Simulation summary

Within HSE06-D3(BJ)//r2SCAN+rVV10, the reaction Zr(en)* + 4 F* → ZrF4(en)(g) (en = ethylenediamine) at the added Zr atom (originally bonded to 6 F) on β-ZrF₄(100) with one added ZrF₄ unit (A = 1.54 nm² per surface cell) (remark: not checked against measurements) is found to have a desorption energy of the volatile etch product of 2.96 eV.

P-doped GaAs (F-43m, 3.4×10²⁰ cm⁻³, 1.56% of As sites substituted) (periodic neutral impurities, r2SCAN lattice of the undoped host) was studied in r2SCAN meta-GGA (remark: not checked against measurements), where its computed strain-induced band-gap shift (dopant lattice strain only) equals 0.015 eV.

Within optB86b-vdW on r2SCAN geometries, interstitial Mg in Pd2Si [P-62m] (remark: not checked against measurements) is found to have a heat of solution of Mg from bulk magnesium of -0.18 eV.

Within LAK on r2SCAN geometries, a Zn atom (bonded to 5 O; 3.23 Å from the defect) at interstitial H (charge -1; as a hydroxyl; nearest metals Zn at 2.3 Å, Zn at 2.4 Å, Zn at 2.6 Å, Ga at 2.6 Å and Zn at 2.6 Å) in amorphous gallium zinc oxide with an atomic Ga:Zn ratio of 1:5 (remark: such values missed their lab check; a learned potential made the glass; metals trap two of the electrons, and in HSE06 such forms are almost never as stable as charge +1; includes a lasting rearrangement of the glass) is found to have a ⁶⁷Zn quadrupolar coupling constant C_Q of -10.2 MHz.

The sodium-carbon pair (Naᵢ–C_Si) in quartz (SiO₂) [P3₂21] (charge 0, spin 1/2, about C1 symmetry, nucleus: O with 1 C at 1.38 Å, 1 Si at 1.65 Å and 1 Na at 2.28 Å, 1.38 Å from the atom with the most spin) was studied in r2SCAN on HSE06 geometries (remark: in a test radical the isotropic part was over 25% off the all-electron value), where its Fermi contact hyperfine coupling a_iso of ¹⁷O equals -20.0 MHz and its uniaxial hyperfine constant b of the oxygen-17 nucleus (A∥ = a + 2b) equals -15.4 MHz.

Within ωB97X-D3(BJ), the gas-phase ligand exchange Ti(N(CH3)2)3Cp + Al(CH3)3 → Ti(N(CH3)2)2(CH3)Cp + Al(N(CH3)2)(CH3)2 is found to have an entropy change from separated reactants to the transition state on the singlet potential energy surface at 298 K and 1 bar of -251.4 J/(mol K) and a zero-point energy correction to the activation enthalpy from separated reactants (singlet pathway) of 16.2 kJ/mol.

Within r2SCAN with HSE06 band edges, an interstitial gold atom in monoclinic Al₇BN₈ [Cm] (ordered alloy, under the most favorable growth conditions for the defect, Δμ_Au = 0 eV relative to the elemental phase) (remark: a lower state may be missing; not checked against measurements) is found to have a formation energy E_f of the defect with charge -4 for a Fermi level at the top of the valence band of 24.61 eV and a formation energy with the Fermi level at midgap of 4.68 eV.

InSb (F-43m) with S on 1.56% of the Sb sites (2.3×10²⁰ cm⁻³) (periodic array of neutral dopants, at the undoped r2SCAN+rVV10 lattice, no spin-orbit coupling) was studied in LAK on r2SCAN geometries (remark: the same calculation in HSE06 missed its lab check), where its computed energy gap change of the dopant-free host with an equal number of excess electrons in a homogeneous neutralizing background equals -0.003 eV.

the reaction Hf(NH)Cl* → HfCl* + NH* on Hf/N-terminated HfN(100) was studied in r2SCAN+rVV10//rev-vdW-DF2 (remark: the same calculation in rev-vdW-DF2 missed its lab check), where its transition-state energy relative to the adsorbed reactant equals 2.68 eV.

Within r2SCAN meta-GGA, a regular Hf atom (as a self-trapping site) near the interface of amorphous HfO2 on amorphous In3GaZn2O8 (2.4 Å into the amorphous HfO2 from interface 1, at a site bonded to 6 O) (remark: one site in one model; one charge is only metastable; the glass itself may hold the carrier; includes a wider rearrangement of the stack; involves a charge at which the stack's own anions bond to each other; not converged with the cell's size; the same calculation in HSE06 missed its lab check) is found to have a Fermi level above the amorphous In₃GaZn₂O₈ VBM at which charge states +2 and 0 have equal formation energy of -0.47 eV.

Within LAK on r2SCAN geometries, an O atom (bonded to 1 In and 3 Zn; 3.10 Å from the defect) at interstitial H (charge +1; as a hydroxyl; nearest metals Zn at 2.4 Å, Zn at 2.4 Å, Zn at 2.5 Å, Zn at 2.8 Å and Zn at 2.8 Å) in amorphous indium zinc oxide with an atomic In:Zn ratio of 1:5 (remark: such values missed their lab check; a learned potential made the glass) is found to have a ¹⁷O quadrupolar coupling constant C_Q of 1.40 MHz.

gaseous CClI2 (name: chlorodiiodomethyl radical) was studied in G0W0@ωB97X-D3(BJ)//ωB97X-D3(BJ) (remark: not checked against measurements), where its ionization energy of occupied level 7, counted from the highest, degenerate levels grouped equals 11.5 eV, its ionization energy of occupied level 8, counted from the highest, degenerate levels grouped equals 13.3 eV, its ionization energy of occupied level 9, counted from the highest, degenerate levels grouped equals 14.2 eV, its ionization energy of occupied level 10, counted from the highest, degenerate levels grouped equals 14.4 eV, its ionization energy of occupied level 11, counted from the highest, degenerate levels grouped equals 14.6 eV and its ionization energy of occupied level 12, counted from the highest, degenerate levels grouped equals 14.7 eV.

Within r2SCAN + T-matrix, Ta on Si's site in diamond cubic Si [Fd-3m] (charge -1, 2 unpaired electrons) (remark: not checked against measurements; leaves out scattering by the defect's spin or reorientation) is found to have a lowest resonant phonon-scattering frequency, sharp or broad, from the scattering phase shifts of 2.1 THz.

Within RPBE//rev-vdW-DF2, the reaction Ni(Me-amd)2* → Ni(CH3NC(CH3)NCH2)(Me-amd)* + H* on Ni/Si-terminated NiSi(111) precovered with 2.6 Si per nm² (1.54 nm² cell, Me-amd: N,N'-dimethylacetamidinate) (remark: the saddle has no imaginary mode on a rigid slab; DFT didn't follow the whole path) is found to have a transition-state energy relative to the gas-phase reactant of 0.92 eV.

the aqueous conversion of [Co(C6H12NO4)(H2O)2]⁺ (octahedral, quartet, ligand bound by 2 alcohol OH, 1 amine N and 1 carboxyl O, protonated at coordinated alcohol O ×2) to [Co(C6H12NO4)(H2O)3]⁺ (octahedral, quartet, ligand bound by 1 alcohol OH, 1 amine N and 1 carboxyl O, protonated at alcohol O and coordinated alcohol O) (balanced by liquid water; ligand, in any protonation state: bicinate) was studied in ωB97M-V/SMD//B3LYP-D4 with 12 explicit outer waters and a learned potential's vibrations (remark: not checked against measurements; unsure by about 10 kJ/mol), where its change in standard Gibbs free energy at 25 °C equals 13.0 kJ/mol.

The etch step (*Ge)3GeBr + HF(g) → (*Ge)3GeF + HBr(g) (HF replacing Br) on Ge(111) with every top Ge atom bearing a single Br (A = 1.25 nm² per surface cell) was studied in ωB97M-V//r2SCAN+rVV10 with a CCSD(T) cluster correction (remark: not checked against measurements), where its ΔE_ads before reaction (negative if bound) equals -0.17 eV, its ΔE (separated reactants → separated products) equals 0.63 eV, its reaction energy from the separated reactants to the adsorbed products, before desorption equals 0.35 eV and its desorption energy of the volatile product equals 0.28 eV.

the Ge–O bond-breaking reaction between OH⁻ and GeF₃-OSi(OH)₃ (germanium silicate in the cluster approximation) under aqueous conditions (extra explicit waters: 3, etchant: 1 M, mechanism: associative) was studied in LC-ωPBE-D3(BJ)/SMD//B3LYP-D4 (remark: this method missed its lab check), where its ΔG for forming the fifth intermediate, an adduct, from the separate reactants at 25 °C equals -101.5 kJ/mol, its ΔG(isolated reactants → TS6) at 25 °C with the Ge-O bond breaking in TS6 equals -97.7 kJ/mol and its free energy of the product complex with respect to the isolated reactants at 25 °C equals -119.2 kJ/mol.

The nitrogen-magnesium pair (N_O–Mg_Hf) in monoclinic HfO₂ (defect charge 0, S = 1/2, O position (3 × Hf, d_avg = 2.08 Å), ~C1 point symmetry) was studied in PBEsol on HSE06 geometries, where its spin population summed over all Hf atoms equals 0.01 electrons, its spin population summed over all Mg atoms equals 0.01 electrons, its spin population summed over all N atoms equals 0.63 electrons and its spin population summed over all O atoms equals 0.34 electrons.

Within r2SCAN meta-GGA, an O atom (bonded to 3 Ga and 1 Zn; to 3 Ga without the defect; 2.64 Å from the defect) at an O vacancy holding two H (charge +2; as one H on metal and a hydroxyl; the missing O was bonded to 2 Ga and 1 Zn; nearest metals Zn at 1.7 Å, Ga at 1.8 Å, Ga at 3.0 Å, Ga at 3.1 Å and Ga at 3.6 Å) in amorphous gallium zinc oxide with an atomic Ga:Zn ratio of 1:1 (remark: such values missed their lab check; a learned potential made the glass; includes a lasting rearrangement of the glass) is found to have a ¹⁷O quadrupolar coupling constant C_Q of 2.82 MHz and a quadrupolar asymmetry parameter η_Q of 0.10.

B on As's site in Al2SbAs [P-4m2] (an ordered alloy) was studied in HSE06 hybrid DFT (remark: may be too deep), where its emission FWHM at 300 K for electron capture in charge state -1 equals 0.32 eV.

one O₂ molecule on unsupported graphene with a divacancy whose 4 dangling-bond sites are occupied by O in place of C was studied in HSE06-D3(BJ) on r2SCAN+rVV10 geometries (remark: r2SCAN+rVV10 missed its lab check on the few such cases measured), where its physisorption energy E_phys (negative if exothermic) equals -0.072 eV.

the reaction MoO2(acac)2(g) + 1/3 H2O(g) → Mo(s) + 19/3 CO(g) + 11/3 CH4(g) (acac: acetylacetonate) was studied in CCSD(T) with measured sublimation enthalpies, where its 298 K reaction enthalpy equals 3.12 eV.

An In atom (bonded to 5 O; 3.93 Å from the defect) at interstitial H (charge -1; as a hydroxyl; nearest metals Ga at 2.4 Å, Ga at 2.5 Å, In at 2.6 Å, Ga at 2.8 Å and In at 3.2 Å) in amorphous oxide with a metal composition of In:Ga:Zn = 2:3:1 was studied in LAK on r2SCAN geometries (remark: such values missed their lab check, which had only other elements; a learned potential made the glass; the structure isn't a minimum in HSE06; metals trap two of the electrons, and in HSE06 such forms are almost never as stable as charge +1), where its ¹¹⁵In nuclear quadrupole coupling constant (C_Q) equals -209 MHz.

Within DFT (PBEsol), scandium and molybdenum co-doped ZrO₂, monoclinic P21/c polymorph, 6.25% and 3.12% of cation sites respectively (fully relaxed, single Zr₂₉Sc₂MoO₆₄ SQS) (remark: not checked against measurements) is found to have a relative energy with respect to the ferroelectric Pca2_1 phase of -51.2 meV per formula unit.

Within HSE06 on r2SCAN geometries, an In atom (bonded to 6 O at 2.05 to 2.52 Å) in amorphous indium gallium oxide with an atomic In:Ga ratio of 2:1 (melt-quench model no. 8, without defects) (remark: such values missed their lab check, which had only other elements; a learned potential made the glass) is found to have a ¹¹⁵In nuclear quadrupole coupling constant (C_Q) of 356 MHz.

Sodium diffusing by the vacancy mechanism in orthorhombic RhSi [Pnma] (substitutional on the Si site, paired with a Si vacancy, b < a < c setting) was studied in r2SCAN meta-GGA (remark: not checked against measurements; the host rearranges differently round the pair and the lone vacancy), where its solute–vacancy binding energy (positive = attractive) equals 0.56 eV.

The copper-nitrogen pair (Cuᵢ–N_O) in alpha-Al₂O₃ [R-3c] (charge +2, spin 1, about C1 symmetry, nucleus: O with 4 Al at 1.90 to 2.08 Å and 1 Cu at 2.01 Å, 2.01 Å from the atom with the most spin) was studied in HSE06 hybrid DFT, where its PAW-sphere p spin population of the atom equals 0.040 electrons.

Within r2SCAN ΔSCF on HSE06 geometries, an O atom (bonded to 2 Si at 1.62 to 1.65 Å with an angle of 129°; 1.5 Å from the defect's centre; 1.9 Å into the amorphous SiO2 from the interface) at a regular Si-Si bond with added 2 H (charge 0; 1.2 Å into the amorphous SiO2 from the interface) in a stack of SiO₂ on (001) silicon (remark: atoms' shifts narrowly missed their lab check; one small model of the interface) is found to have an O 1s BE shift vs. the same atom without the defect of 0.00 eV.

Within r2SCAN+rVV10, a C atom (in C8H24N4Ta; bonded to 3 H and N; one of 8 alike) of the adsorbed product of the step O-H* + Ta(NMe2)5 → O-Ta(NMe2)4* + HNMe2 on hydroxylated (001) surface of anatase TiO₂ with 4.7 terminal OH groups per nm² (coverage = 0.78/nm2) (remark: the real surface's full reconstruction is left out; the product may have lower forms) is found to have a shortest C-H bond distance of 1.09 Å, a length of the longest carbon–hydrogen bond of 1.10 Å, a bond length d(C-N) of 1.45 Å and a z coordinate relative to the highest non-hydrogen atom of the slab without adsorbate of 5.1 Å.

Within DLPNO-CCSD(T)/CBS//B3LYP-D4 plus ωB97M-V/SMD solvation, HF-induced Si–Si bond scission in the silicon model cluster SiH(SiH₃)₂–SiH₃ in the aqueous phase (reactants plus 2 explicit H2O, etchant conc. 1 M, direct non-adduct route) (remark: this method missed its lab check) is found to have a ΔG‡ at 25 °C (maximum rise in G from the reactants or any prior minimum) of 154.6 kJ/mol and a decadic logarithm of the Eyring–Polanyi rate per bond in s⁻¹ at 25 °C with etchant at 1 mol dm⁻³ of -14.3.

A C atom (bonded to 1 C at 1.56 Å and 3 Si at 1.92 to 1.95 Å; 1.7 Å from the defect's centre; 5.5 Å into the 4H-SiC from the interface) at a Si vacancy (charge +1; spin moment 1 μB; 6.8 Å into the 4H-SiC from the interface) in a stack of SiO₂/4H-SiC(11-20) interface was studied in PBEsol ΔSCF on HSE06 geometries (remark: atoms' shifts narrowly missed their lab check; one small model of the interface; the mean of any spin-split line; atoms move off their sites), where its C 1s BE shift vs. the same atom without the defect equals 1.05 eV.

An O atom (neighbours Ga at 1.84 Å (which has 4 O), Zn at 2.05 Å (5 O), In at 2.07 Å (3 O); 3.35 Å from the defect) at an O vacancy with one H 2.5 Å away (charge 0; as H on metal; the missing O was bonded to 1 In, 1 Ga and 1 Zn; the metals nearest to the vacant site are In at 2.0 Å, Zn at 2.2 Å, In at 2.6 Å, Ga at 3.1 Å and Zn at 3.1 Å) in low-density a-InGaZnO₄ (ρ = 5.24 g/cm³) was studied in LAK on r2SCAN geometries (remark: a learned potential made the glass; this form is never the stable one in HSE06), where its s contribution to the local spin moment in the PAW sphere equals 0.005 electrons and its atomic p spin population (PAW sphere) equals 0.049 electrons.